DFT results

Calculations on YThP2 (Pmmn) with r2SCAN meta-GGA yield a heat of formation of -1.81 eV atom⁻¹. With r2SCAN meta-GGA, we obtain for cubic IrNaP (P213) a heat of formation of -0.47 eV atom⁻¹. Calculations on monoclinic TaCu2Li3O6 (C2/c) with r2SCAN meta-GGA yield a heat of formation of -1.99 eV atom⁻¹. Calculations on trigonal ReW2 (P-3m1) with r2SCAN meta-GGA yield a heat of formation of 0.06 eV atom⁻¹. Calculations on YB12 (Fm-3m) with r2SCAN meta-GGA yield a heat of formation of -0.27 eV atom⁻¹. With r2SCAN meta-GGA, we obtain for orthorhombic In3Y2Lu3 (Cmcm) a heat of formation of -0.49 eV atom⁻¹. With r2SCAN+rVV10, we obtain for Ba2PbSb2 (Immm) a heat of formation of -0.98 eV atom⁻¹. Calculations on MgZn2As2 (P-3m1) with HSE06 hybrid DFT yield a heat of formation of -0.43 eV atom⁻¹. With r2SCAN meta-GGA, we obtain for orthorhombic BeIrB (Pmn21) a heat of formation of -0.35 eV atom⁻¹. With r2SCAN meta-GGA, we obtain for LiAlC (Pnma) a heat of formation of -0.23 eV atom⁻¹. Calculations on SrMgGe2O6 (C2/c) with r2SCAN meta-GGA yield a heat of formation of -2.46 eV atom⁻¹. With r2SCAN+rVV10, we obtain for tetragonal BiTlCs2F6 (I4/m) a heat of formation of -2.65 eV atom⁻¹.